First-principles data

crystal	symmetry	case	functional	Debye temperature from elastic wave velocities [K]	expt.
WVCN	P3m1, trigonal	-	DFT (PBEsol)	755.2	-
NaAgS	Cmme	-	DFT-LDA	147.4	-
Bi₂K₂O₅	P1, triclinic	-	MACE-MPA-0 (machine-learned potential)	196.0	-
marcasite FeS₂	Pnnm, orthorhombic	-	DFT (PBEsol)	727.9	FeS2 (Pa-3): Debye temperature 645 K (from Debye-type fit to thermal expansion)
AlGa₃N₂SbP	Cm, monoclinic	-	PET-OMat-S (machine-learned potential)	335.4	-
ZrBaP₂	R-3m, rhombohedral	-	DFT (PBEsol)	341.5	-
TaAlPbSrO₆	F-43m, cubic	-	SevenNet-l3i5 (machine-learned potential)	482.6	-
Zn₂MgMo	P4/mmm, tetragonal	-	DFT (PBEsol)	284.2	-
Al₃GaN₂P₂	Pm, monoclinic	-	MACE-MPA-0 (machine-learned potential)	528.0	-
Al₃Ni₅	Cmmm, orthorhombic	-	DFT (PBEsol)	515.2	-
Sn2SiGe3	Cm	-	PET-OMAD-S (machine-learned potential)	264.5	-
PdCuBa₂Ge₆	Amm2, orthorhombic	-	DFT (PBEsol)	297.8	-
Ag₂ZrHf	P4mm, tetragonal	-	HSE06 hybrid DFT	283.2	-
InZrMg₂	P4/mmm, tetragonal	-	SOGGA11	337.7	-
NbIr2Cu	I4/mmm	-	DFT (PBEsol)	370.2	-
VNb₆	C2/m, monoclinic	-	DFT (PBEsol)	233.6	-
ZnPd₅	Cmmm, orthorhombic	-	DFT (PBEsol)	309.9	-
FeMnNb	Imma, orthorhombic	-	DFT (PBEsol)	502.5	-
Cs₄HFBr₂	P2/m, monoclinic	-	SevenNet-0 (machine-learned potential)	131.1	-
TiSi₅C₆	P3m1, trigonal	-	r2SCAN meta-GGA	910.6	-
alpha-CdSO₄	-	P = 8 GPa	DFT (PBEsol)	386.9	-
AuPtPd₂	P4/mmm, tetragonal	-	DFT (PBEsol)	240.6	-
BeNaP	P4/nmm, tetragonal	-	DFT (PBEsol)	543.5	-
Ge₂Si₂C	R3m, rhombohedral	-	DFT (PBEsol)	441.5	-
HgCd2S2Se	Imm2	-	DFT-LDA	188.9	-
Ni2AuGa	P4/mmm	-	HSE06 hybrid DFT	350.4	-
Cu₂CaSiS₄	I-42m, tetragonal	-	DFT-LDA	268.4	-
Nb10AgAu	C2/m	-	DFT (PBEsol)	309.5	-
Cu₂Ti	P6/mmm, hexagonal	-	DFT (PBEsol)	418.1	-
TaYO₄	I4₁/amd, tetragonal	-	DFT (PBEsol)	355.9	-
MgFr₂H₄	I4/mmm, tetragonal	-	SOGGA	193.4	-
MoBiN₃	Pmc2₁, orthorhombic	-	DFT (PBEsol)	332.2	-